First-principles data

MACE-MPA-0 (machine-learned potential) run on Cu3Au-type CrPt3 finished: bulk modulus = 249 GPa
MACE-MPA-0 (machine-learned potential) run on barium scandium cobalt oxide (BaScCoO6) (P312) finished: bulk modulus = 91 GPa
MACE-MPA-0 (machine-learned potential) run on Y2Ag2HfZrS8 (C2/m) finished: bulk modulus = 60 GPa
HSE run on Ga2Al2P3Sb (Cm) finished: bulk modulus = 78 GPa
GGA-PBEsol run on Ti2Ni4InGa intermetallic (P4/mmm) finished: bulk modulus = 167 GPa
GGA-PBEsol run on Sn4STe3 (R3m) finished: bulk modulus = 39 GPa
PET-OMat-S+D3(BJ) (machine-learned potential) run on Ca4N2HBr (R-3m) finished: bulk modulus = 55 GPa
SevenNet-l3i5 (machine-learned potential) run on Fe3TlCd2 intermetallic (P4/mmm) finished: bulk modulus = 131 GPa